Relaxed structures from a DFT study of the Cd vacancy at the Te core of the 30° Shockley partial in CdTe (F-43m)

They can include metastable forms and reference structures, such as a clean host or a free molecule. Learned potentials proposed many of the starting structures, and made any amorphous part.

The defect in the dipole's cell (Cd287Te288, charge +2), relaxed in r2SCAN:
575
Lattice="24.8616 -22.7179 1.0841 23.4425 22.7179 -1.3517 0 0 18.5481" pbc="T T T"
Cd 33.17 11.852 -0.671
Te 30.512 10.883 -0.552
Cd 17.101 11.771 -0.56
Te 17.139 14.63 -0.553
Te 27.873 7.083 -0.46
Cd 22.488 7.998 -0.454
Cd 30.529 8.053 -0.532
Te 22.491 10.843 -0.492
Cd 25.166 11.802 -0.492
Te 25.206 14.644 -0.465
Cd 19.833 15.557 -0.472
Cd 27.881 15.611 -0.52
Cd 27.936 4.251 -0.366
Te 19.903 18.408 -0.386
Te 27.975 18.452 -0.436
Cd 22.598 19.368 -0.362
Te 30.864 -0.503 -0.124
Cd 25.476 0.465 -0.144
Cd 33.479 0.515 -0.132
Te 14.754 -0.753 -0.007
Te 20.36 -4.271 0.146
Te 28.426 -4.261 0.073
Cd 23.024 -3.315 0.06
Cd 31.105 -3.34 0.106
Te 36.63 -4.201 0.198
Cd 36.609 -7.085 0.314
Te 17.767 -8.049 0.372
Cd 15.068 -3.579 0.421
Cd 12.392 -7.143 0.596
Cd 39.343 -3.387 0.606
Te 9.719 -8.04 0.734
Te 12.37 -4.314 0.739
Cd 7.233 -3.353 0.76
Te 39.6 -0.51 0.918
Te 47.615 -0.505 0.874
Cd 44.961 0.454 0.927
Te 7.282 -0.488 1.076
Cd 4.613 0.493 1.113
Te 4.899 3.326 1.312
Cd 7.596 4.295 1.302
Cd 39.959 4.366 1.328
Te 7.656 7.133 1.421
Te 39.935 7.169 1.414
Cd 10.364 8.023 1.525
Cd 37.24 0.757 1.569
Te 13.121 3.255 1.581
Te 37.254 3.511 1.639
Cd 34.528 8.122 1.628
Te 34.525 10.937 1.643
Cd 13.077 11.809 1.63
Te 15.765 7.057 1.717
Cd 15.805 4.204 1.781
Te 31.888 7.113 1.784
Cd 18.451 7.994 1.808
Te 18.456 10.844 1.766
Te 26.505 10.858 1.829
Cd 21.142 11.781 1.823
Cd 29.172 11.824 1.776
Te 21.181 14.629 1.844
Te 29.185 14.657 1.808
Te 21.23 3.29 1.92
Cd 31.919 4.29 1.866
Te 23.849 7.068 1.872
Cd 26.519 8.021 1.86
Cd 23.865 15.584 1.855
Te 23.948 18.426 1.939
Cd 26.638 19.396 1.897
Te 29.288 3.293 1.962
Cd 23.907 4.23 1.959
Te 18.725 -0.477 2.147
Cd 21.411 0.46 2.139
Te 26.827 -0.489 2.189
Te 34.87 -0.499 2.194
Cd 13.449 0.493 2.176
Cd 29.484 0.467 2.169
Cd 24.408 -18.452 2.444
Te 24.369 -4.253 2.392
Te 32.503 -4.253 2.435
Cd 19.03 -3.294 2.449
Cd 27.044 -3.321 2.373
Te 21.73 -19.436 2.519
Te 24.482 -15.618 2.53
Cd 27.162 -14.658 2.496
Te 27.188 -11.818 2.522
Cd 29.869 -10.877 2.53
Te 29.862 -8.03 2.49
Cd 24.459 -7.09 2.492
Cd 32.546 -7.111 2.538
Cd 35.196 -3.366 2.482
Cd 19.177 -14.617 2.634
Te 35.25 -11.837 2.603
Cd 21.828 -10.863 2.581
Te 21.784 -8.03 2.565
Te 37.957 -8.039 2.649
Te 19.147 -11.795 2.691
Cd 16.441 -7.171 2.723
Te 16.418 -4.342 2.74
Cd 13.767 -10.874 2.849
Cd 40.658 -7.152 2.848
Te 13.753 -8.052 2.905
Te 40.714 -4.287 2.925
Cd 43.43 -3.374 3.018
Cd 8.411 -7.096 3.076
Cd 11.08 -3.291 3.094
Te 8.425 -4.264 3.157
Te 43.61 -0.526 3.235
Cd 40.995 0.5 3.242
Te 3.315 -0.478 3.432
Te 11.117 -0.478 3.428
Cd 8.539 0.629 3.385
Cd 0.651 0.473 3.464
Te 41.195 3.303 3.625
Te 8.934 3.412 3.654
Cd 38.589 8.106 3.74
Cd 11.688 4.265 3.812
Te 11.7 7.106 3.869
Te 35.9 7.211 3.935
Cd 35.853 4.413 3.968
Cd 14.409 7.988 4.032
Te 14.418 10.851 3.965
Cd 33.174 11.852 3.977
Te 17.216 3.301 4.135
Te 19.816 7.082 4.145
Cd 30.53 8.049 4.108
Te 22.485 10.851 4.148
Te 30.515 10.878 4.089
Cd 17.107 11.775 4.083
Cd 25.162 11.801 4.149
Te 17.142 14.632 4.085
Cd 27.86 15.606 4.137
Te 33.278 3.323 4.189
Cd 19.896 4.248 4.238
Te 27.872 7.078 4.181
Cd 22.499 8.011 4.187
Te 25.187 14.641 4.177
Cd 19.837 15.557 4.164
Te 19.909 18.407 4.248
Te 27.92 18.445 4.229
Te 25.27 3.29 4.293
Cd 27.93 4.245 4.273
Cd 22.606 19.368 4.261
Te 14.912 -0.483 4.524
Te 22.764 -0.478 4.49
Te 30.862 -0.503 4.492
Cd 17.543 0.507 4.549
Cd 25.44 0.46 4.484
Cd 33.476 0.518 4.494
Cd 28.418 -18.442 4.72
Te 28.425 -4.261 4.693
Cd 23.017 -3.304 4.705
Cd 31.103 -3.34 4.736
Te 25.731 -19.411 4.753
Cd 20.439 -18.452 4.842
Te 28.495 -15.602 4.81
Cd 31.182 -14.653 4.833
Cd 25.845 -10.878 4.839
Te 25.819 -8.038 4.802
Cd 28.496 -7.104 4.8
Te 20.346 -4.241 4.789
Te 36.632 -4.201 4.837
Te 20.483 -15.624 4.93
Cd 23.162 -14.662 4.853
Te 23.169 -11.828 4.884
Te 31.219 -11.806 4.852
Cd 33.91 -10.88 4.915
Te 33.922 -8.019 4.866
Cd 20.433 -7.079 4.878
Cd 17.806 -10.863 5.024
Cd 36.611 -7.084 4.953
Cd 14.999 -3.275 4.973
Te 17.769 -8.034 5.061
Te 15.127 -11.795 5.152
Cd 12.418 -7.135 5.246
Cd 39.346 -3.386 5.246
Te 9.737 -8.041 5.384
Te 12.399 -4.307 5.36
Cd 7.144 -3.283 5.5
Te 47.615 -0.505 5.505
Te 39.6 -0.509 5.556
Cd 44.962 0.458 5.561
Te 7.3 -0.445 5.7
Cd 4.64 0.504 5.767
Cd 12.541 0.47 5.798
Te 4.877 3.337 5.96
Cd 7.57 4.295 5.989
Cd 39.957 4.352 5.958
Te 39.937 7.154 6.034
Te 7.651 7.136 6.077
Cd 37.233 0.749 6.2
Te 12.992 3.275 6.151
Cd 10.351 8.045 6.184
Te 37.25 3.505 6.271
Cd 34.535 8.119 6.265
Te 34.537 10.934 6.283
Cd 13.078 11.812 6.274
Cd 15.729 4.12 6.398
Te 15.737 6.993 6.367
Te 31.894 7.112 6.421
Te 18.439 10.816 6.408
Cd 29.171 11.822 6.413
Te 29.188 14.656 6.449
Cd 31.924 4.29 6.501
Te 23.847 7.067 6.513
Cd 18.418 7.959 6.458
Cd 26.517 8.021 6.498
Te 26.502 10.857 6.467
Cd 21.121 11.764 6.465
Te 21.163 14.613 6.485
Cd 23.844 15.572 6.499
Te 21.242 3.285 6.577
Te 29.294 3.292 6.596
Cd 23.918 4.23 6.61
Te 23.91 18.415 6.584
Cd 26.585 19.396 6.553
Te 26.85 -0.493 6.791
Te 34.86 -0.5 6.824
Cd 21.438 0.457 6.83
Cd 29.503 0.467 6.792
Te 18.759 -0.483 6.934
Te 24.391 -4.263 7.009
Cd 27.06 -3.323 7.002
Cd 24.411 -18.452 7.078
Cd 27.161 -14.658 7.132
Te 29.856 -8.028 7.126
Cd 24.472 -7.1 7.119
Te 32.496 -4.253 7.07
Cd 35.189 -3.366 7.116
Cd 19 -3.316 7.113
Te 21.729 -19.431 7.153
Te 24.48 -15.617 7.166
Te 27.184 -11.816 7.159
Te 35.246 -11.819 7.249
Cd 21.842 -10.874 7.205
Cd 29.867 -10.876 7.167
Te 21.801 -8.044 7.175
Cd 32.541 -7.111 7.175
Cd 19.187 -14.656 7.26
Te 19.171 -11.837 7.302
Te 37.959 -8.037 7.288
Te 16.313 -4.186 7.345
Cd 16.401 -7.028 7.358
Cd 13.781 -10.873 7.485
Cd 40.661 -7.151 7.487
Te 13.762 -8.05 7.552
Te 40.72 -4.286 7.563
Cd 8.41 -7.084 7.714
Cd 43.44 -3.373 7.655
Cd 11.135 -3.333 7.719
Te 8.451 -4.253 7.809
Te 43.611 -0.524 7.87
Cd 40.996 0.502 7.88
Cd 8.658 0.501 8.026
Te 3.298 -0.48 8.061
Te 11.31 -0.509 8.111
Cd 0.641 0.477 8.101
Te 8.917 3.33 8.297
Te 41.193 3.306 8.264
Cd 38.593 8.065 8.366
Cd 11.635 4.235 8.465
Te 11.687 7.085 8.506
Cd 35.85 4.4 8.604
Te 35.897 7.197 8.572
Te 14.413 10.835 8.602
Cd 33.176 11.841 8.612
Cd 14.394 7.969 8.676
Cd 30.535 8.047 8.743
Te 30.514 10.874 8.724
Cd 17.1 11.767 8.723
Te 17.138 14.625 8.725
Te 17.136 3.205 8.773
Te 33.274 3.316 8.827
Te 19.787 7.03 8.785
Te 27.877 7.081 8.816
Cd 22.467 7.984 8.823
Te 22.47 10.829 8.784
Cd 25.146 11.788 8.785
Te 25.177 14.629 8.814
Cd 19.832 15.553 8.807
Cd 27.851 15.597 8.774
Te 25.294 3.291 8.932
Cd 19.824 4.184 8.87
Cd 27.949 4.252 8.911
Te 19.904 18.404 8.892
Te 27.904 18.435 8.858
Cd 22.601 19.366 8.918
Te 22.878 -0.496 9.107
Te 30.856 -0.505 9.13
Cd 25.532 0.466 9.109
Cd 33.472 0.511 9.131
Te 28.421 -4.26 9.334
Cd 23.049 -3.325 9.326
Te 25.72 -19.408 9.395
Cd 28.406 -18.435 9.37
Te 25.815 -8.038 9.443
Cd 28.493 -7.105 9.439
Te 20.395 -4.295 9.386
Cd 31.101 -3.342 9.375
Cd 17.537 0.448 9.352
Cd 20.44 -18.454 9.482
Te 28.49 -15.596 9.452
Cd 23.16 -14.661 9.491
Cd 31.176 -14.645 9.482
Te 23.164 -11.826 9.525
Te 31.214 -11.798 9.493
Cd 25.843 -10.879 9.48
Te 33.918 -8.013 9.506
Cd 20.457 -7.126 9.502
Te 36.63 -4.197 9.471
Te 20.482 -15.626 9.575
Cd 17.818 -10.913 9.616
Cd 33.906 -10.873 9.564
Te 17.795 -8.09 9.597
Cd 36.608 -7.079 9.588
Te 15.139 -11.84 9.768
Cd 15.084 -3.476 9.815
Cd 12.41 -7.15 9.891
Cd 39.345 -3.385 9.88
Te 9.731 -8.055 10.017
Te 12.405 -4.334 10.015
Cd 7.128 -3.295 10.145
Te 47.611 -0.506 10.145
Te 39.601 -0.509 10.193
Cd 44.959 0.457 10.201
Te 7.29 -0.46 10.321
Cd 4.641 0.509 10.376
Te 15.078 -0.682 10.506
Cd 12.412 0.455 10.593
Te 4.881 3.337 10.599
Cd 7.589 4.271 10.634
Cd 39.957 4.355 10.6
Te 7.653 7.118 10.709
Te 39.932 7.158 10.683
Cd 37.233 0.747 10.838
Te 12.97 3.257 10.784
Cd 10.354 8.026 10.832
Te 37.251 3.503 10.91
Cd 34.526 8.097 10.903
Te 34.52 10.908 10.924
Cd 13.071 11.812 10.904
Te 15.729 6.97 11
Te 18.441 10.807 11.043
Cd 29.166 11.817 11.045
Cd 15.715 4.086 11.07
Cd 31.924 4.281 11.142
Te 23.85 7.078 11.144
Te 31.884 7.102 11.062
Cd 18.404 7.948 11.094
Cd 26.522 8.024 11.132
Te 26.498 10.858 11.101
Cd 21.123 11.76 11.103
Te 21.17 14.611 11.124
Te 29.178 14.648 11.085
Cd 23.852 15.573 11.14
Te 21.259 3.294 11.198
Te 29.294 3.289 11.239
Cd 23.928 4.247 11.235
Te 23.933 18.417 11.229
Cd 26.62 19.391 11.204
Cd 29.508 0.464 11.44
Te 19.046 -0.545 11.534
Te 26.855 -0.491 11.457
Te 34.859 -0.501 11.462
Cd 21.655 0.495 11.453
Cd 27.056 -3.323 11.644
Cd 24.407 -18.45 11.722
Te 24.386 -4.263 11.66
Te 32.495 -4.254 11.709
Cd 19.105 -3.372 11.731
Te 21.727 -19.432 11.794
Te 24.477 -15.615 11.807
Cd 27.16 -14.658 11.777
Te 27.182 -11.816 11.8
Cd 21.83 -10.879 11.849
Cd 29.865 -10.876 11.811
Te 21.794 -8.048 11.828
Te 29.854 -8.028 11.766
Cd 24.466 -7.1 11.761
Cd 32.541 -7.113 11.818
Cd 35.189 -3.367 11.754
Cd 19.179 -14.642 11.899
Te 19.151 -11.822 11.946
Te 35.244 -11.833 11.888
Te 37.954 -8.037 11.922
Cd 16.486 -7.316 11.98
Te 16.538 -4.509 11.972
Cd 13.778 -10.968 12.103
Te 13.792 -8.159 12.139
Cd 40.656 -7.152 12.123
Te 40.712 -4.287 12.199
Cd 8.407 -7.108 12.348
Cd 43.429 -3.373 12.293
Cd 11.046 -3.246 12.293
Te 8.411 -4.286 12.447
Te 43.608 -0.524 12.509
Cd 40.993 0.502 12.518
Cd 8.672 0.502 12.622
Te 3.302 -0.481 12.683
Cd 0.643 0.476 12.737
Te 11.222 -0.537 12.923
Te 8.958 3.331 12.93
Te 41.19 3.306 12.904
Cd 38.59 8.077 13.019
Te 11.698 7.058 13.144
Cd 11.724 4.188 13.197
Cd 35.853 4.398 13.244
Te 35.897 7.194 13.212
Te 14.413 10.847 13.23
Cd 14.387 7.982 13.295
Cd 33.161 11.827 13.255
Te 14.889 -0.667 13.38
Te 17.174 3.205 13.399
Te 19.804 7.043 13.413
Cd 30.529 8.043 13.385
Te 22.484 10.839 13.423
Te 30.503 10.87 13.362
Cd 17.102 11.769 13.353
Cd 25.16 11.797 13.426
Te 17.139 14.627 13.358
Cd 19.833 15.554 13.44
Cd 27.869 15.604 13.421
Te 33.277 3.315 13.468
Cd 19.832 4.195 13.491
Cd 27.941 4.252 13.55
Te 27.871 7.082 13.454
Cd 22.481 7.995 13.459
Te 25.195 14.639 13.455
Te 19.902 18.405 13.525
Te 27.949 18.445 13.517
Cd 22.596 19.368 13.547
Te 25.285 3.293 13.568
Cd 17.503 0.367 13.727
Te 22.889 -0.491 13.815
Te 30.862 -0.504 13.777
Cd 25.54 0.471 13.786
Cd 33.478 0.511 13.773
Te 25.725 -19.409 14.035
Cd 28.414 -18.441 14.009
Te 28.422 -4.259 13.974
Cd 23.058 -3.323 13.988
Cd 31.102 -3.341 14.013
Cd 20.434 -18.45 14.119
Te 28.495 -15.601 14.093
Cd 23.154 -14.661 14.13
Cd 31.187 -14.659 14.116
Te 31.217 -11.81 14.131
Cd 25.837 -10.877 14.117
Te 25.811 -8.037 14.084
Te 33.918 -8.027 14.145
Cd 28.489 -7.102 14.077
Te 20.403 -4.29 14.085
Te 36.627 -4.201 14.109
Cd 15.055 -3.422 14.131
Te 20.475 -15.621 14.213
Te 23.159 -11.826 14.166
Cd 33.912 -10.891 14.207
Cd 20.46 -7.119 14.159
Cd 36.605 -7.085 14.226
Cd 17.82 -10.941 14.299
Te 17.812 -8.122 14.329
Te 15.127 -11.828 14.435
Te 12.461 -4.494 14.422
Cd 12.435 -7.29 14.467
Cd 39.341 -3.386 14.519
Te 9.727 -8.071 14.653
Cd 7.195 -3.342 14.841
Te 39.6 -0.509 14.832
Te 47.611 -0.505 14.781
Cd 44.959 0.461 14.836
Te 7.269 -0.47 14.933
Cd 4.606 0.498 15.01
Te 4.896 3.328 15.24
Cd 7.608 4.271 15.23
Cd 39.955 4.355 15.241
Te 39.933 7.157 15.327
Te 13.087 3.056 15.376
Te 7.667 7.113 15.351
Cd 37.234 0.748 15.483
Cd 10.385 7.992 15.472
Cd 34.533 8.108 15.541
Cd 13.072 11.806 15.539
Te 37.25 3.503 15.552
Cd 15.634 4.18 15.604
Te 15.759 7.039 15.618
Te 34.533 10.921 15.559
Te 31.891 7.108 15.698
Cd 18.44 7.978 15.721
Te 18.452 10.832 15.678
Te 26.531 10.884 15.739
Cd 21.134 11.774 15.739
Cd 29.199 11.877 15.684
Te 29.269 14.719 15.715
Te 21.236 3.292 15.833
Cd 31.925 4.287 15.779
Te 23.857 7.077 15.781
Cd 26.526 8.044 15.77
Te 21.173 14.622 15.759
Cd 23.855 15.577 15.774
Cd 26.601 19.394 15.83
Te 29.295 3.292 15.875
Cd 23.912 4.238 15.872
Te 23.923 18.42 15.86
Te 18.806 -0.531 16.094
Te 26.868 -0.492 16.118
Te 34.861 -0.501 16.105
Cd 21.463 0.473 16.075
Cd 29.518 0.47 16.089
Te 24.399 -4.266 16.314
Te 32.495 -4.253 16.347
Cd 27.067 -3.324 16.291
Te 21.723 -19.428 16.431
Cd 24.404 -18.448 16.355
Te 24.474 -15.613 16.444
Cd 27.156 -14.656 16.409
Te 27.178 -11.814 16.436
Cd 29.861 -10.873 16.44
Te 29.853 -8.026 16.401
Cd 24.471 -7.103 16.408
Cd 32.539 -7.111 16.45
Cd 19 -3.36 16.372
Cd 35.189 -3.368 16.392
Te 12.991 -0.699 16.368
Te 35.252 -11.859 16.53
Cd 21.835 -10.877 16.494
Te 21.799 -8.046 16.483
Te 16.339 -4.298 16.533
Cd 19.184 -14.657 16.551
Te 19.165 -11.838 16.614
Te 37.955 -8.041 16.559
Cd 16.42 -7.122 16.595
Cd 13.78 -10.9 16.769
Te 13.761 -8.082 16.829
Cd 40.656 -7.153 16.757
Te 40.714 -4.288 16.835
Cd 11.639 -3.207 16.796
Cd 43.431 -3.372 16.929
Cd 8.496 -6.946 16.969
Te 8.761 -4.11 17.045
Te 43.611 -0.524 17.145
Cd 40.996 0.503 17.156
Te 3.295 -0.479 17.331
Cd 8.108 0.751 17.28
Cd 0.636 0.478 17.375
Te 41.193 3.307 17.543
Te 9.02 3.355 17.559
Cd 11.885 4.125 17.622
Cd 38.591 8.091 17.656
Te 11.715 6.995 17.798
Cd 35.852 4.407 17.883
Te 35.899 7.204 17.852
Cd 14.392 7.977 17.921
Te 14.412 10.842 17.87
Te 17.131 3.292 17.992
Te 19.809 7.05 18.05
Te 33.277 3.319 18.106
Cd 19.829 4.202 18.131
Te 25.278 3.292 18.201
Cd 17.408 0.504 18.311
Te 22.812 -0.487 18.407
Cd 28.41 -18.44 18.636
Te 25.723 -19.408 18.666
Te 28.492 -15.601 18.722
Cd 31.176 -14.645 18.735
Te 25.816 -8.037 18.73
Cd 28.494 -7.104 18.718
Cd 20.437 -18.45 18.762
Cd 23.157 -14.658 18.771
Te 23.162 -11.823 18.811
Te 31.216 -11.8 18.759
Cd 25.84 -10.877 18.758
Cd 33.91 -10.88 18.827
Te 33.921 -8.02 18.776
Cd 20.437 -7.106 18.794
Te 20.48 -15.622 18.864
Cd 17.807 -10.875 18.919
Te 15.13 -11.811 19.077
